DFT results

SiOCH model surface of methylated a-SiO₂ (2.8 Si-CH₃/nm², 1.4 OH/nm²), reaction O-H* + HfCp(NMe2)3 → O-Hf(C5H5)(NMe2)2* + HNMe2 (HfCp(NMe2)3 = (cyclopentadienyl)tris(dimethylamido)hafnium), in-plane cell area 1.45 nm², pressure of the gas 10 Pa by transition-state theory on rev-vdW-DF2//r2SCAN+rVV10 (remark: this method missed its lab check on sticking probabilities; one patch of a glass that a learned potential made; the slab may have a lower form) -> activation energy for reaction out of the adsorbed state from the Arrhenius equation at 250 °C 0.07 eV, lg(k/s⁻¹) for the reaction starting from the adsorbed state, 250 °C 11.9, log10 of the backward rate constant (s⁻¹) at 250 °C 4.7, lg of the reactive collision probability at the surface at 250 °C -0.2
bare TiN(100), reaction Hf(MeCp)2Me(OMe) → Hf(MeCp)2(OMe)* + Me* (Hf(MeCp)2Me(OMe) = methoxo(methyl)bis(methylcyclopentadienyl)hafnium), 1.16 nm² cell, gas at 10 Pa by transition-state theory on optB88-vdW//r2SCAN+rVV10 (remark: r2SCAN+rVV10 missed its lab check on sticking probabilities; a higher saddle may lie on the way; crowded by its periodic images) -> activation energy for reaction out of the adsorbed state from the Arrhenius equation at 250 °C 0.64 eV, lg(k/s⁻¹) for the reaction starting from the adsorbed state, 250 °C 6.3, log10 of the backward rate constant (s⁻¹) at 250 °C 4.6, log10 of the forward rate per site in s⁻¹ at 250 °C, ignoring the reverse reaction 1.9
amorphous HfO₂ surface with an OH density of 6.7 nm⁻², reaction Ru(tmm)(CO)3 → Ru(tmm)(CO)2* + CO (Ru(tmm)(CO)3 = tricarbonyl(trimethylenemethane)ruthenium) at a full inhibitor layer of (dimethylamino)trimethylsilane (bound by SiMe3(NMe2) + H* → SiC3H9* + C2H7N; 2.5 per nm²), less one molecule per cell,, in-plane cell area 1.19 nm², pressure of the gas 10 Pa by transition-state theory on HSE06-D3(BJ)//r2SCAN+rVV10 (remark: not checked against measurements; an unconfirmed saddle; one patch of a glass that a learned potential made; the top may be a constrained point on the way into the layer; with estimated vibrations) -> activation energy for reaction out of the adsorbed state from the Arrhenius equation at 250 °C 1.96 eV, lg(k/s⁻¹) for the reaction starting from the adsorbed state, 250 °C -5.7, log10 of the backward rate constant (s⁻¹) at 250 °C 5.4, lg of the reactive collision probability at the surface at 250 °C -15.6
bare tungsten(110), reaction HfI4 → HfI3* + I* at a full inhibitor layer of acetic acid (bound by AcOH → C2H3O2* + ½ H2; 7.4 per nm²), less one molecule per cell,, in-plane cell area 1.48 nm², pressure of the gas 10 Pa by transition-state theory on optB88-vdW//r2SCAN+rVV10 (remark: not checked against measurements; the inhibitors move aside, over an unknown barrier; with estimated vibrations) -> activation energy for reaction out of the adsorbed state from the Arrhenius equation at 250 °C 1.66 eV, lg(k/s⁻¹) for the reaction starting from the adsorbed state, 250 °C -3.8, log10 of the backward rate constant (s⁻¹) at 250 °C 11.6, log10 of the forward rate per site in s⁻¹ at 250 °C, ignoring the reverse reaction -12.4
amorphous Si3N4 with 4.3 NH2 and 4.3 NH per nm², reaction N-[C3H7Cl2Si]* + HfCl4 → N-HfCl3* + [C3H7Cl2Si]Cl at a full inhibitor layer of trichloro(propyl)silane (bound by Si(nPr)Cl3 + H* → SiC3H7Cl2* + HCl; 2.6 per nm²), less one molecule per cell,, 1.16 nm² cell, gas at 10 Pa by transition-state theory on HSE06-D3(BJ)//r2SCAN+rVV10 (remark: not checked against measurements; an unconfirmed saddle; its edge-sharing tetrahedra may be unusually reactive; one patch of a glass that a learned potential made; the slab has a lower form; with estimated vibrations) -> activation energy for reaction out of the adsorbed state from the Arrhenius equation at 250 °C 1.37 eV, lg(k/s⁻¹) for the reaction starting from the adsorbed state, 250 °C -0.1, log10 of the backward rate constant (s⁻¹) at 250 °C 1.4, lg of the reactive collision probability at the surface at 250 °C -12.5
bare molybdenum(110), reaction MoO2Cl2 → MoO2Cl* + Cl* at a full inhibitor layer of methoxytrimethylsilane (bound by SiMe3(OMe) → SiC4H11O* + ½ H2; 2.6 per nm²), in-plane cell area 1.54 nm², pressure of the gas 10 Pa by transition-state theory on rev-vdW-DF2//r2SCAN+rVV10 (remark: not checked against measurements; an unconfirmed saddle; with estimated vibrations) -> activation energy for reaction out of the adsorbed state from the Arrhenius equation at 400 °C 0.10 eV, lg(k/s⁻¹) for the reaction starting from the adsorbed state, 400 °C 12.5, log10 of the backward rate constant (s⁻¹) at 400 °C 10.0, log10 of the forward rate per site in s⁻¹ at 400 °C, ignoring the reverse reaction 4.2
amorphous TiO₂ surface with an OH density of 4.1 nm⁻², reaction O-H* + Ru(PhEt)(Et-chd) → O-Ru(PhEt)(Et-chd·H)* (Ru(PhEt)(Et-chd) = (1-ethyl-1,4-cyclohexadiene)(ethylbenzene)ruthenium), in-plane cell area 1.46 nm², pressure of the gas 10 Pa by transition-state theory on HSE06-D3(BJ)//r2SCAN+rVV10 (remark: r2SCAN+rVV10 missed its lab check on sticking probabilities; a higher saddle may lie on the way; a lower path may exist; crowded by its periodic images; one patch of a glass that a learned potential made; the saddle covers only part of the step) -> activation energy for reaction out of the adsorbed state from the Arrhenius equation at 250 °C 0.83 eV, lg(k/s⁻¹) for the reaction starting from the adsorbed state, 250 °C 3.9, log10 of the forward rate per site in s⁻¹ at 250 °C, ignoring the reverse reaction 3.6
Co(0001)-(1×1)-H with H in fcc sites, reaction HfCl4 → HfCl3* + Cl*, in-plane cell area 0.84 nm², pressure of the gas 10 Pa by transition-state theory on r2SCAN+rVV10 (remark: this method missed its lab check on sticking probabilities; a higher saddle may lie on the way; another reaction may be faster) -> activation energy for reaction out of the adsorbed state from the Arrhenius equation at 250 °C 0.67 eV, log₁₀ of the Arrhenius prefactor for the surface reaction starting from the adsorbed state, in s⁻¹, at 250 °C 11.4, lg(k/s⁻¹) for the reaction starting from the adsorbed state, 250 °C 4.9, log10 of the backward rate constant (s⁻¹) at 250 °C 11.3, log10 of the forward rate per site in s⁻¹ at 250 °C, ignoring the reverse reaction -3.4
bare Ru(0001), reaction Hf(MeCp)2Me(OMe) → C14H19HfO* + H* (by C-H scission; Hf(MeCp)2Me(OMe) = methoxo(methyl)bis(methylcyclopentadienyl)hafnium) at a full inhibitor layer of pyridine (bound by pyridine → pyridine*; 2.5 per nm²), less one molecule per cell,, 1.57 nm² cell, gas at 10 Pa by transition-state theory on r2SCAN+rVV10 (remark: not checked against measurements; an unconfirmed saddle; with estimated vibrations) -> activation energy for reaction out of the adsorbed state from the Arrhenius equation at 250 °C 0.24 eV, log₁₀ of the Arrhenius prefactor for the surface reaction starting from the adsorbed state, in s⁻¹, at 250 °C 13.1, lg(k/s⁻¹) for the reaction starting from the adsorbed state, 250 °C 10.8, log10 of the backward rate constant (s⁻¹) at 250 °C 4.7, lg of the reactive collision probability at the surface at 250 °C 0.0
amorphous Al₂O₃ surface with an OH density of 7.2 nm⁻², reaction O-H* + SiPh(OMe)3 → O-SiPh(OMe)2* + MeOH (SiPh(OMe)3 = trimethoxy(phenyl)silane), in-plane cell area 2.22 nm², pressure of the gas 10 Pa by transition-state theory on optB88-vdW//r2SCAN+rVV10 (remark: r2SCAN+rVV10 missed its lab check on sticking probabilities; a higher saddle may lie on the way; a lower path may exist; an unconfirmed saddle; one patch of a glass that a learned potential made; the saddle may be that of another motion; the slab has a lower form; with estimated vibrations) -> activation energy for reaction out of the adsorbed state from the Arrhenius equation at 250 °C 0.44 eV, lg(k/s⁻¹) for the reaction starting from the adsorbed state, 250 °C 8.8, log10 of the backward rate constant (s⁻¹) at 250 °C 8.5, lg of the reactive collision probability at the surface at 250 °C 0.0
bare copper(111), reaction TaCl5 → TaCl4* + Cl* at a full inhibitor layer of aniline (bound by aniline → C6H6N* + ½ H2; 5.4 per nm²), in-plane cell area 1.48 nm², pressure of the gas 10 Pa by transition-state theory on optB88-vdW//r2SCAN+rVV10 (remark: not checked against measurements; a surface atom is drawn up, over an unknown barrier; from a constrained structure, not a true saddle; its electronic state is in doubt; with estimated vibrations) -> activation energy for reaction out of the adsorbed state from the Arrhenius equation at 400 °C 2.39 eV, lg(k/s⁻¹) for the reaction starting from the adsorbed state, 400 °C -5.1, lg of the reactive collision probability at the surface at 400 °C -18.9